ZrGa2Al3, slab cut parallel to the (001) plane, thickness: approx. 12 Å, indexing: ordered cell, substitution: Ge for outermost Al by GGA-PBEsol -> density of states within about 0.2 eV of the Fermi level 0.421 states/eV per atom
RuCoNi in C2/m, (100) surface, 15.7 Å film by HISS (remark: doubtful) -> work function 3.83 eV
glaserite-type Cs3NaMo2O8, neutral point defect V_{Cs} (6-fold site), 28-atom simulation cell by AM05 -> calculated widest gap near the Fermi level 4.544 eV, calculated gap between filled and empty levels 0.000 eV
In5Ga3P4As4 in P3m1, point defect Al_{In} (site 3 of 5), 1 out of 15 by r²SCAN (remark: doubtful: the cell may not be fully relaxed) -> change in volume per atom -1.319 %